Simulation summary

| Crystal | Space group | System | Functional | Result | measured |
|---|---|---|---|---|---|
| ThVN$_2$ | Pnma | - | r²SCAN | ρ$_{calc}$ 9.87 g/cc; decomposition energy (negative if stable) 86 meV per atom; crystal binding energy relative to isolated atoms 6.56 eV atom⁻¹; total DOS at the Fermi energy 0.08 per eV per atom | - |
| RePd$_2$ | P-3m1 | - | r2SCAN+rVV10 | ρ$_{calc}$ 15.21 g/cc; crystal binding energy relative to isolated atoms 5.57 eV atom⁻¹; total DOS at the Fermi energy 0.93 per eV per atom | - |
| ScGa3O6 | Pna21 | - | r²SCAN | ρ$_{calc}$ 5.41 g/cc; crystal binding energy relative to isolated atoms 5.47 eV atom⁻¹ | - |
| RbSrMg$_2$Sn$_2$ | P4/nmm | - | r2SCAN+rVV10 | ρ$_{calc}$ 3.95 g/cc; decomposition energy (negative if stable) 9 meV per atom; crystal binding energy relative to isolated atoms 2.69 eV atom⁻¹; total DOS at the Fermi energy 0.36 per eV per atom | - |
| ω-Hf | - | - | r²SCAN | ρ$_{calc}$ 13.44 g/cc; decomposition energy (negative if stable) 34 meV per atom; crystal binding energy relative to isolated atoms 6.33 eV atom⁻¹; total DOS at the Fermi energy 0.67 per eV per atom | Hf (P63/mmc): cohesive energy 619.2 kJ/mol (enthalpy of atomisation); Hf (α, P63/mmc): density 13.1 g/cm³ (300 K) |
| La$_2$Ni$_2$In | Cmmm | - | r²SCAN | ρ$_{calc}$ 7.33 g/cc; decomposition energy (negative if stable) -12 meV per atom; crystal binding energy relative to isolated atoms 4.37 eV atom⁻¹; total DOS at the Fermi energy 0.65 per eV per atom | - |
| Y$_5$Ir$_3$ | P4/ncc | - | r²SCAN | ρ$_{calc}$ 8.97 g/cc; decomposition energy (negative if stable) -34 meV per atom; crystal binding energy relative to isolated atoms 6.08 eV atom⁻¹; total DOS at the Fermi energy 0.64 per eV per atom | - |
| Ta$_2$W$_7$ | Im-3m | no spin | r²SCAN | ρ$_{calc}$ 18.69 g/cc; crystal binding energy relative to isolated atoms 8.06 eV atom⁻¹; total DOS at the Fermi energy 0.306 per eV per atom | - |
| YThCo$_{10}$ | P6/mmm | - | r²SCAN | ρ$_{calc}$ 9.02 g/cc; decomposition energy (negative if stable) 33 meV per atom; crystal binding energy relative to isolated atoms 4.83 eV atom⁻¹; total DOS at the Fermi energy 1.16 per eV per atom | - |
| In$_2$N | P6$_3$mc | - | r2SCAN+rVV10 | ρ$_{calc}$ 7.95 g/cc; decomposition energy (negative if stable) 264 meV per atom; crystal binding energy relative to isolated atoms 3.20 eV atom⁻¹; total DOS at the Fermi energy 0.20 per eV per atom | - |
| MgSc2Se4 | Imma | - | r²SCAN | ρ$_{calc}$ 4.40 g/cc; decomposition energy (negative if stable) 36 meV per atom; crystal binding energy relative to isolated atoms 4.64 eV atom⁻¹ | - |
| Y2ZnSe4 | Fd-3m | - | r2SCAN+rVV10 | ρ$_{calc}$ 4.99 g/cc; decomposition energy (negative if stable) 47 meV per atom; crystal binding energy relative to isolated atoms 4.77 eV atom⁻¹ | - |
| PbGd$_8$O$_{13}$ | P2$_1$/m | - | r²SCAN | ρ$_{calc}$ 8.60 g/cc; crystal binding energy relative to isolated atoms 6.72 eV atom⁻¹ | - |
| K$_2$Ba$_2$MgHf$_2$O$_5$F$_6$ | P4/nmm | - | r2SCAN+rVV10 | ρ$_{calc}$ 5.91 g/cc; decomposition energy (negative if stable) 32 meV per atom; crystal binding energy relative to isolated atoms 5.97 eV atom⁻¹ | - |
| GaWN$_3$ | Cmme | - | r²SCAN | ρ$_{calc}$ 5.56 g/cc; decomposition energy (negative if stable) 214 meV per atom; crystal binding energy relative to isolated atoms 5.35 eV atom⁻¹ | - |
| Hf$_3$MoN$_6$ | Ia-3 | - | r²SCAN | ρ$_{calc}$ 9.76 g/cc; decomposition energy (negative if stable) 84 meV per atom; crystal binding energy relative to isolated atoms 6.70 eV atom⁻¹ | - |
| BiCu$_{15}$MgZn$_8$Ge$_7$S$_{32}$ | P-4 | - | r²SCAN | ρ$_{calc}$ 4.42 g/cc; decomposition energy (negative if stable) 29 meV per atom; crystal binding energy relative to isolated atoms 3.63 eV atom⁻¹ | - |
| Ca$_3$Ni$_2$O$_6$ | R-3c | - | r2SCAN+U+rVV10 | ρ$_{calc}$ 4.54 g/cc; decomposition energy (negative if stable) -18 meV per atom | - |
| HfMnBi | P4/nmm | no spin | r²SCAN | ρ$_{calc}$ 12.25 g/cc; crystal binding energy relative to isolated atoms 3.81 eV atom⁻¹; total DOS at the Fermi energy 0.337 per eV per atom | - |
| Ba$_5$Hg$_3$O | I4/mcm | - | r2SCAN+rVV10 | ρ$_{calc}$ 6.51 g/cc; decomposition energy (negative if stable) 45 meV per atom; crystal binding energy relative to isolated atoms 2.80 eV atom⁻¹; total DOS at the Fermi energy 0.56 per eV per atom | - |
| Nb$_2$MoB$_2$ | P4/mbm | - | r²SCAN | ρ$_{calc}$ 8.25 g/cc; decomposition energy (negative if stable) -39 meV per atom; crystal binding energy relative to isolated atoms 6.89 eV atom⁻¹; total DOS at the Fermi energy 0.26 per eV per atom | - |
| Mg$_9$Sb$_2$PN$_3$ | P4/mmm | - | r²SCAN | ρ$_{calc}$ 3.77 g/cc; decomposition energy (negative if stable) 12 meV per atom; crystal binding energy relative to isolated atoms 3.34 eV atom⁻¹ | - |
| CoNiGa$_3$ | P3m1 | - | r²SCAN | ρ$_{calc}$ 8.06 g/cc; decomposition energy (negative if stable) 15 meV per atom; crystal binding energy relative to isolated atoms 3.88 eV atom⁻¹; total DOS at the Fermi energy 0.49 per eV per atom | - |
| YCu$_2$ScS$_4$ | P2/m | - | r²SCAN | ρ$_{calc}$ 4.15 g/cc; crystal binding energy relative to isolated atoms 5.02 eV atom⁻¹ | - |